Calculated properties

r2SCAN on HSE06 geometries predicts that a hydrogen–hafnium defect pair (H_i–Hf_Al) in wurtzite aluminium nitride (charge +1, spin 1/2, about Cs symmetry, nucleus: Al with 4 N at 1.88 to 1.90 Å, 3.63 Å from the atom with the most spin) (remark: this charge is never the stable one; the isotropic part lacks core polarization) has an isotropic ²⁷Al hyperfine coupling a of 8.81 MHz and an axial ²⁷Al hyperfine coupling b (A∥ = a + 2b) of 0.85 MHz.